Relaxed structures from a DFT study of Ni on Ga's site at the As core of the perfect 60° dislocation in GaAs (F-43m)

They can include metastable forms and reference structures, such as a clean host or a free molecule. Learned potentials proposed many of the starting structures, and made any amorphous part.

The defect in the dipole's cell (As288Ga287Ni, charge -1), relaxed in r2SCAN:
576
Lattice="18.9511 -19.7375 -0.8986 22.6495 19.7375 0.508 0 0 16.0337" pbc="T T T"
As 24.825 -0.429 -0.214
As 16.031 -3.76 0.031
As 23.02 -3.707 0.016
Ga 18.284 -2.89 -0.027
Ga 25.326 -2.867 0.019
Ga 23.184 -6.17 0.143
As 20.644 -16.861 0.2
Ga 23.021 -16.022 0.199
As 23.188 -13.555 0.23
As 25.606 -10.269 0.232
Ga 20.93 -9.452 0.219
As 20.88 -6.993 0.162
As 27.96 -6.92 0.212
Ga 16.262 -6.196 0.211
As 30.342 -3.435 0.188
Ga 11.653 -3.106 0.248
Ga 16.123 -16.044 0.261
As 16.28 -13.593 0.321
Ga 25.549 -12.757 0.257
Ga 18.58 -12.743 0.259
As 18.627 -10.287 0.26
Ga 27.953 -9.437 0.282
Ga 30.302 -5.987 0.282
Ga 14.07 -9.493 0.373
As 14.016 -7.074 0.375
As 11.162 -0.723 0.382
As 11.78 -10.283 0.504
Ga 32.878 -2.737 0.496
Ga 9.472 -6.363 0.616
As 40.426 -0.439 0.65
As 7.16 -7.048 0.723
As 9.463 -3.981 0.748
As 33.51 -0.316 0.727
Ga 35.915 0.444 0.68
As 36.461 2.868 0.833
Ga 5.165 -2.849 0.88
Ga 1.192 0.441 1.026
Ga 32.134 3.97 1.01
Ga 34.441 7.048 0.957
As 5.728 -0.435 1.057
Ga 8.163 0.356 1.057
As 8.826 2.765 1.147
As 32.129 6.361 1.062
As 29.898 3.117 1.161
Ga 29.814 10.284 1.166
Ga 11.357 3.463 1.309
As 11.316 6.009 1.274
Ga 13.653 6.927 1.347
Ga 27.56 7.081 1.252
As 13.659 9.446 1.288
As 27.521 9.5 1.263
Ga 25.335 13.593 1.341
Ga 25.446 3.742 1.419
As 18.407 6.152 1.422
As 25.312 6.189 1.36
Ga 20.713 6.983 1.413
As 20.672 9.444 1.383
Ga 16.003 10.272 1.359
Ga 22.977 10.283 1.355
As 23.031 12.739 1.382
As 16.065 12.759 1.36
Ga 18.424 13.557 1.4
As 25.5 16.045 1.42
As 16.254 2.835 1.492
As 23.209 2.86 1.516
Ga 18.556 3.687 1.511
As 18.622 16.021 1.457
Ga 20.995 16.862 1.462
As 14.445 -0.535 1.624
Ga 16.677 0.387 1.7
Ga 23.611 0.419 1.744
As 21.351 -0.44 1.765
As 28.277 -0.355 1.782
As 19.493 -3.718 2.001
Ga 14.917 -2.944 2.05
Ga 21.776 -2.882 1.977
As 26.611 -3.654 2.063
Ga 28.956 -2.764 2.125
Ga 30.277 0.898 2.051
Ga 19.533 -16.025 2.212
Ga 22.038 -12.732 2.235
As 22.095 -10.268 2.224
Ga 24.424 -9.448 2.226
As 17.419 -7.013 2.215
As 24.393 -6.974 2.162
Ga 19.696 -6.171 2.152
Ga 26.72 -6.134 2.191
As 17.2 -16.89 2.252
As 19.71 -13.566 2.255
Ga 15.182 -12.742 2.337
As 29.12 -10.32 2.306
Ga 17.482 -9.461 2.266
As 31.478 -6.887 2.317
As 12.732 -3.871 2.3
As 15.203 -10.31 2.359
Ga 12.872 -6.279 2.389
Ga 10.639 -9.517 2.537
Ga 33.855 -6.121 2.46
As 34.018 -3.638 2.507
As 10.61 -7.119 2.596
Ga 36.451 -2.863 2.568
As 36.973 -0.432 2.673
Ga 39.349 0.416 2.664
Ga 6.076 -6.204 2.753
Ga 8.466 -3.088 2.797
Ga 32.572 0.725 2.774
As 6.161 -3.772 2.852
Ga 35.459 3.788 2.859
As 35.537 6.212 2.94
As 2.252 -0.415 3.024
Ga 4.622 0.443 3.036
As 33.169 3.084 2.982
As 9.047 -0.718 3.097
As 5.199 2.867 3.097
Ga 7.646 3.63 3.144
Ga 30.994 7.118 3.091
As 30.965 9.519 3.147
Ga 28.762 3.91 3.181
As 7.756 6.12 3.166
As 28.715 6.318 3.239
Ga 10.137 6.888 3.258
Ga 12.488 10.321 3.272
Ga 26.394 10.31 3.283
As 26.427 12.746 3.329
As 12.667 2.704 3.353
As 26.598 2.915 3.428
As 14.878 6.12 3.375
As 21.882 6.159 3.423
Ga 17.206 6.965 3.413
Ga 24.162 7.007 3.369
As 17.18 9.442 3.372
As 24.113 9.457 3.353
Ga 19.509 10.263 3.387
As 19.572 12.728 3.401
Ga 21.901 13.563 3.396
Ga 24.425 16.889 3.437
Ga 13.145 0.24 3.52
As 19.764 2.857 3.54
Ga 14.988 3.635 3.456
Ga 22.039 3.703 3.506
As 22.093 16.02 3.458
Ga 20.151 0.41 3.736
Ga 27.044 0.497 3.732
As 17.888 -0.446 3.751
As 24.82 -0.43 3.786
As 23.013 -3.707 4.008
Ga 18.331 -2.884 3.995
Ga 25.32 -2.868 4.017
Ga 23.181 -6.169 4.147
As 16.094 -3.755 4.07
As 20.64 -16.861 4.207
Ga 23.017 -16.021 4.203
As 23.187 -13.555 4.238
As 25.606 -10.27 4.24
Ga 20.927 -9.452 4.224
As 20.876 -6.991 4.162
As 27.961 -6.921 4.22
Ga 16.267 -6.197 4.22
As 30.343 -3.435 4.197
Ga 16.123 -16.042 4.27
As 16.278 -13.589 4.327
Ga 25.549 -12.758 4.261
Ga 18.579 -12.744 4.266
As 18.625 -10.288 4.264
Ga 27.954 -9.439 4.289
Ga 30.302 -5.988 4.292
Ga 11.638 -3.05 4.346
Ga 14.074 -9.501 4.376
As 14.02 -7.083 4.368
As 11.128 -0.678 4.423
As 11.783 -10.287 4.519
Ga 32.879 -2.736 4.506
Ga 9.475 -6.366 4.633
As 7.163 -7.048 4.733
As 40.417 -0.44 4.66
As 33.513 -0.315 4.737
Ga 35.918 0.445 4.691
As 9.464 -3.985 4.763
As 36.461 2.87 4.844
Ga 5.165 -2.861 4.881
As 5.644 -0.437 5.043
Ga 1.178 0.443 5.035
Ga 32.134 3.968 5.019
Ga 34.442 7.045 4.969
Ga 8.048 0.312 5.061
As 8.797 2.725 5.145
As 32.129 6.358 5.071
As 29.897 3.115 5.17
Ga 29.815 10.283 5.174
Ga 11.336 3.421 5.314
As 11.313 5.984 5.285
Ga 27.562 7.082 5.26
As 13.656 9.44 5.296
As 27.522 9.501 5.272
Ga 25.449 3.744 5.427
As 18.404 6.148 5.431
As 25.314 6.19 5.369
Ga 13.646 6.917 5.355
Ga 20.71 6.981 5.423
As 20.669 9.442 5.392
Ga 16.001 10.269 5.367
Ga 22.974 10.28 5.365
As 23.027 12.736 5.391
As 16.063 12.757 5.368
Ga 18.423 13.555 5.409
Ga 25.33 13.588 5.35
As 25.499 16.038 5.425
As 16.249 2.828 5.501
As 23.213 2.863 5.524
Ga 18.552 3.683 5.521
As 18.619 16.019 5.466
Ga 20.991 16.86 5.472
As 14.413 -0.539 5.674
Ga 16.658 0.378 5.716
As 21.368 -0.439 5.771
As 28.273 -0.355 5.788
Ga 23.622 0.423 5.75
As 19.536 -3.717 6.012
Ga 21.807 -2.88 5.986
As 26.603 -3.654 6.068
Ga 14.943 -2.937 6.066
Ga 28.951 -2.765 6.13
Ga 30.275 0.894 6.055
Ga 19.535 -16.026 6.222
Ga 22.037 -12.732 6.243
As 22.093 -10.267 6.231
Ga 24.422 -9.449 6.233
As 17.428 -7.019 6.22
As 24.389 -6.974 6.168
Ga 19.704 -6.172 6.159
Ga 26.716 -6.133 6.197
As 17.201 -16.889 6.26
As 19.71 -13.567 6.263
Ga 15.182 -12.739 6.346
As 29.119 -10.324 6.313
Ga 17.487 -9.465 6.273
As 31.477 -6.89 6.326
As 12.774 -3.905 6.31
As 15.205 -10.307 6.369
Ga 12.882 -6.308 6.387
Ga 33.854 -6.123 6.468
As 34.018 -3.64 6.516
Ga 10.64 -9.515 6.551
As 10.611 -7.118 6.614
Ga 36.451 -2.863 6.578
As 36.976 -0.433 6.684
Ga 39.354 0.416 6.679
Ga 6.08 -6.203 6.763
Ga 8.474 -3.057 6.815
Ga 32.57 0.726 6.783
As 6.174 -3.773 6.858
Ga 35.458 3.791 6.87
As 2.235 -0.414 7.036
Ga 4.593 0.446 7.043
As 33.168 3.085 6.993
As 35.536 6.216 6.954
As 9.033 -0.695 7.06
As 5.19 2.866 7.102
Ga 7.638 3.628 7.133
Ga 30.995 7.118 7.101
Ga 28.763 3.911 7.19
As 7.752 6.117 7.17
As 28.716 6.318 7.247
As 30.966 9.518 7.155
Ga 10.134 6.882 7.259
Ga 12.487 10.318 7.28
Ga 26.396 10.311 7.293
As 26.429 12.746 7.338
As 12.664 2.672 7.38
As 26.6 2.916 7.437
As 14.875 6.114 7.382
As 21.884 6.162 7.432
Ga 17.204 6.962 7.421
Ga 24.164 7.009 7.378
As 17.178 9.439 7.38
As 24.115 9.458 7.362
Ga 19.508 10.262 7.397
As 19.571 12.727 7.41
Ga 21.9 13.562 7.405
Ga 24.426 16.886 7.443
As 19.769 2.86 7.548
Ga 14.984 3.627 7.466
Ga 22.043 3.706 7.514
As 22.094 16.019 7.467
Ga 13.271 0.242 7.688
Ga 20.17 0.414 7.738
Ga 27.046 0.498 7.742
As 17.913 -0.444 7.752
As 24.822 -0.429 7.797
As 23.018 -3.706 8.027
Ga 18.373 -2.878 7.998
Ga 25.324 -2.867 8.031
As 16.151 -3.762 8.051
As 20.642 -16.861 8.22
Ga 23.019 -16.024 8.214
As 23.186 -13.557 8.248
As 25.605 -10.272 8.248
Ga 20.928 -9.452 8.233
As 20.878 -6.991 8.173
As 27.958 -6.92 8.227
Ga 16.279 -6.204 8.224
Ga 23.183 -6.168 8.156
As 30.34 -3.435 8.204
Ga 16.124 -16.042 8.278
As 16.28 -13.59 8.334
Ga 25.548 -12.761 8.269
Ga 18.581 -12.743 8.274
As 18.626 -10.288 8.274
Ga 27.952 -9.438 8.294
Ga 30.3 -5.988 8.298
Ga 14.078 -9.492 8.388
As 14.028 -7.074 8.382
Ga 11.75 -3.206 8.406
As 11.785 -10.272 8.537
Ga 32.877 -2.737 8.513
As 11.236 -0.833 8.489
As 7.169 -7.047 8.743
Ga 9.481 -6.353 8.658
As 40.427 -0.44 8.676
As 33.512 -0.316 8.744
Ga 35.917 0.444 8.698
As 9.488 -3.97 8.778
Ga 5.173 -2.857 8.88
As 36.463 2.868 8.851
As 5.644 -0.428 9.04
Ga 8.034 0.336 8.999
Ga 32.135 3.974 9.03
Ga 34.442 7.057 8.982
Ga 1.193 0.442 9.061
As 8.787 2.736 9.143
As 32.131 6.366 9.083
As 29.897 3.123 9.181
Ga 29.82 10.285 9.183
Ga 11.322 3.428 9.317
As 11.309 5.985 9.292
Ga 27.564 7.084 9.268
As 13.655 9.436 9.305
As 27.525 9.502 9.281
Ga 25.45 3.745 9.436
As 18.409 6.157 9.439
As 25.316 6.191 9.378
Ga 13.645 6.912 9.363
Ga 20.715 6.987 9.432
As 20.672 9.446 9.401
Ga 16 10.266 9.376
Ga 22.978 10.284 9.374
As 23.031 12.74 9.4
As 16.063 12.755 9.377
Ga 18.423 13.554 9.418
Ga 25.336 13.592 9.358
As 25.505 16.043 9.432
As 16.265 2.836 9.509
As 23.214 2.863 9.533
Ga 18.563 3.696 9.529
As 18.622 16.019 9.475
Ga 20.994 16.861 9.483
As 14.543 -0.522 9.731
Ga 16.757 0.402 9.743
As 21.368 -0.438 9.785
As 28.275 -0.353 9.797
Ga 23.623 0.423 9.761
As 19.527 -3.716 10.039
Ga 15.025 -2.953 10.038
Ga 21.801 -2.88 10.006
As 26.606 -3.653 10.08
Ga 28.953 -2.764 10.14
Ga 30.275 0.901 10.062
Ga 19.535 -16.024 10.233
As 22.093 -10.267 10.241
Ga 24.422 -9.449 10.241
As 17.429 -7.018 10.234
As 24.39 -6.974 10.178
Ga 19.704 -6.172 10.17
Ga 26.717 -6.132 10.206
As 17.201 -16.887 10.27
As 19.709 -13.565 10.273
Ga 22.038 -12.732 10.253
As 29.118 -10.318 10.32
Ga 17.487 -9.464 10.283
As 31.477 -6.888 10.333
Ga 15.185 -12.741 10.352
As 15.208 -10.311 10.376
Ga 12.927 -6.288 10.431
As 12.891 -3.889 10.424
Ga 33.854 -6.122 10.476
As 34.018 -3.639 10.523
Ga 10.647 -9.475 10.57
As 10.639 -7.07 10.639
Ga 36.452 -2.863 10.586
As 36.975 -0.432 10.693
Ga 39.353 0.417 10.689
Ga 6.074 -6.217 10.772
Ga 8.445 -3.091 10.833
Ga 32.57 0.725 10.789
As 6.148 -3.793 10.866
Ga 35.46 3.788 10.875
As 8.85 -0.675 11.045
As 33.17 3.083 10.999
As 35.54 6.211 10.958
As 11.224 -1.204 11.061
As 2.275 -0.415 11.058
Ga 4.654 0.442 11.081
As 5.199 2.87 11.117
Ga 7.641 3.627 11.143
Ga 31.001 7.133 11.113
Ga 28.765 3.92 11.201
As 7.754 6.117 11.181
As 30.978 9.538 11.167
As 28.721 6.33 11.257
Ga 10.132 6.891 11.264
Ga 12.488 10.32 11.286
Ga 26.397 10.309 11.302
As 26.426 12.741 11.348
As 12.633 2.672 11.394
As 26.602 2.921 11.446
As 14.868 6.099 11.39
As 21.886 6.163 11.44
Ga 17.2 6.954 11.43
Ga 24.165 7.01 11.386
As 17.176 9.434 11.389
As 24.116 9.458 11.371
Ga 19.506 10.259 11.405
As 19.571 12.725 11.419
Ga 21.901 13.563 11.413
Ga 14.983 3.606 11.476
Ga 22.046 3.707 11.523
As 22.098 16.02 11.475
Ga 24.433 16.89 11.452
Ga 13.174 0.236 11.627
As 19.773 2.859 11.556
As 17.936 -0.449 11.784
As 24.824 -0.426 11.808
Ga 20.186 0.415 11.763
Ga 27.048 0.502 11.751
As 23.018 -3.705 12.041
Ga 18.359 -2.887 12.037
Ga 25.324 -2.866 12.042
As 16.127 -3.761 12.095
As 20.645 -16.86 12.228
Ga 23.022 -16.022 12.227
Ga 20.928 -9.451 12.243
As 20.878 -6.991 12.184
As 27.959 -6.919 12.236
Ga 16.279 -6.203 12.241
Ga 23.183 -6.168 12.167
As 30.341 -3.434 12.213
Ni 11.671 -3.121 12.205
Ga 16.123 -16.04 12.287
As 16.279 -13.587 12.345
As 23.187 -13.556 12.257
Ga 25.549 -12.76 12.279
Ga 18.58 -12.741 12.284
As 18.626 -10.286 12.285
As 25.606 -10.271 12.257
Ga 27.952 -9.436 12.303
Ga 30.301 -5.987 12.307
Ga 14.086 -9.513 12.403
As 14.042 -7.105 12.413
As 11.79 -10.286 12.535
Ga 32.878 -2.736 12.521
Ga 9.54 -6.196 12.668
As 40.431 -0.439 12.682
Ga 35.914 0.444 12.706
As 7.225 -6.975 12.751
As 9.597 -3.768 12.825
As 33.509 -0.316 12.752
Ga 5.178 -2.854 12.893
As 36.462 2.868 12.859
Ga 32.135 3.969 13.036
Ga 34.443 7.046 12.984
As 5.753 -0.432 13.076
Ga 1.2 0.441 13.065
Ga 8.185 0.38 13.119
As 32.131 6.359 13.089
As 8.823 2.782 13.169
As 29.897 3.117 13.187
Ga 29.849 10.339 13.193
As 11.314 6.015 13.298
Ga 27.576 7.106 13.277
As 13.659 9.443 13.312
As 27.551 9.533 13.289
Ga 11.354 3.478 13.351
Ga 25.455 3.755 13.445
As 18.404 6.147 13.447
As 25.327 6.204 13.386
Ga 13.655 6.924 13.371
Ga 20.711 6.981 13.439
As 20.67 9.443 13.409
Ga 16.003 10.271 13.383
Ga 22.976 10.282 13.382
As 23.031 12.74 13.408
As 16.065 12.758 13.384
Ga 18.425 13.557 13.425
Ga 25.335 13.594 13.367
As 25.507 16.048 13.441
As 16.251 2.824 13.518
As 23.219 2.868 13.542
Ga 18.557 3.681 13.534
As 18.624 16.02 13.482
Ga 20.997 16.863 13.49
As 14.419 -0.557 13.659
Ga 16.661 0.376 13.712
As 21.379 -0.437 13.802
As 28.273 -0.354 13.807
Ga 23.631 0.428 13.775
Ga 14.819 -2.991 14.012
Ga 21.804 -2.879 14.021
As 19.53 -3.721 14.058
As 26.607 -3.653 14.09
Ga 28.953 -2.764 14.15
Ga 30.274 0.897 14.075
Ga 19.535 -16.023 14.239
As 22.094 -10.266 14.25
As 17.429 -7.017 14.249
As 24.391 -6.974 14.187
Ga 19.705 -6.175 14.184
Ga 26.718 -6.133 14.216
As 12.607 -3.92 14.157
As 17.201 -16.888 14.276
As 19.71 -13.564 14.281
Ga 22.038 -12.731 14.262
As 29.119 -10.314 14.329
Ga 17.487 -9.462 14.296
Ga 24.423 -9.449 14.251
As 31.478 -6.887 14.342
Ga 15.185 -12.743 14.367
As 15.21 -10.314 14.396
Ga 12.883 -6.293 14.417
Ga 33.855 -6.12 14.484
As 34.018 -3.638 14.531
Ga 10.632 -9.512 14.555
As 10.613 -7.115 14.618
Ga 36.452 -2.863 14.593
As 36.973 -0.432 14.699
Ga 39.35 0.417 14.691
Ga 6.082 -6.199 14.775
Ga 8.435 -3.068 14.84
Ga 32.57 0.726 14.799
As 6.144 -3.769 14.883
Ga 35.459 3.788 14.884
As 33.169 3.084 15.007
As 35.539 6.211 14.966
As 9.081 -0.715 15.111
As 2.286 -0.414 15.057
Ga 4.673 0.435 15.081
As 5.206 2.868 15.126
Ga 30.993 7.12 15.115
Ga 7.646 3.638 15.174
Ga 28.763 3.912 15.207
As 7.756 6.125 15.193
As 30.963 9.521 15.172
As 28.715 6.32 15.264
Ga 10.136 6.899 15.282
Ga 12.49 10.322 15.296
Ga 26.399 10.315 15.306
As 12.672 2.713 15.385
As 14.881 6.123 15.4
As 21.883 6.159 15.447
Ga 17.209 6.967 15.438
Ga 24.163 7.01 15.393
As 17.182 9.443 15.397
As 24.118 9.459 15.377
Ga 19.51 10.264 15.413
As 19.574 12.729 15.427
As 26.432 12.749 15.353
Ga 21.903 13.565 15.421
As 26.599 2.917 15.454
Ga 14.993 3.639 15.481
Ga 22.039 3.702 15.53
As 22.1 16.022 15.483
Ga 24.434 16.893 15.461
Ga 13.159 0.251 15.556
As 19.764 2.854 15.564
As 17.882 -0.449 15.763
Ga 20.148 0.405 15.754
Ga 27.048 0.5 15.763
